First-principles data

With r²SCAN, we obtain for intermetallic Nb6AuAl [Pm-3, no. 200] a colour CIELAB (L*) of 83, a colour CIELAB (a*) of 2, a colour CIELAB (b*) of 3 and a colour CIELAB (C*) of 4. With r²SCAN+rVV10, we obtain for PdSiTe4 [C2/m, no. 12] a colour CIELAB (L*) of 80, a colour CIELAB (a*) of -2, a colour CIELAB (b*) of 10 and a colour CIELAB (C*) of 10. Calculations on Sc3Ru2Si4 [C2/m] with r²SCAN yield a colour CIELAB (L*) of 74, a colour CIELAB (a*) of -1, a colour CIELAB (b*) of 0.00 and a colour CIELAB (C*) of 1. Calculations on YRh4ZnIn2 [P4/mmm] with r²SCAN yield a colour CIELAB (L*) of 76, a colour CIELAB (a*) of 6, a colour CIELAB (b*) of -1 and a colour CIELAB (C*) of 6. With r²SCAN, we obtain for lanthanum iridium copper silicide (La3Ir2Cu2Si4) [Immm, no. 71] a colour CIELAB (L*) of 73, a colour CIELAB (a*) of -1, a colour CIELAB (b*) of 4 and a colour CIELAB (C*) of 4. Calculations on intermetallic ZrZnInGa [Pmmm, no. 47] with r²SCAN yield a colour CIELAB (L*) of 81, a colour CIELAB (a*) of -1, a colour CIELAB (b*) of -1 and a colour CIELAB (C*) of 2. Calculations on CHfSbZr [P-3m1, no. 164] with r²SCAN yield a colour CIELAB (L*) of 77, a colour CIELAB (a*) of 5, a colour CIELAB (b*) of 8 and a colour CIELAB (C*) of 9. With r²SCAN, we obtain for intermetallic Ca2Pt3Au4 [Fmmm, no. 69] a colour CIELAB (L*) of 81, a colour CIELAB (a*) of 0.00, a colour CIELAB (b*) of 2 and a colour CIELAB (C*) of 2.